Task: estimate the rev-vdW-DF2 result for Al(CH₃)₂Cl₂ adsorbed on Al-terminated theta-CuAl₂(001) (remark: some starts fell apart, so it may be short-lived).
Answer: nearest-neighbor distance from adsorbate Al to surface Al 2.86 Å, minimum adsorbate–surface Cl–Al distance 2.26 Å, Al–C bond distance in the adsorbate 1.99 Å and Al–Cl bond distance in the adsorbate 2.58 Å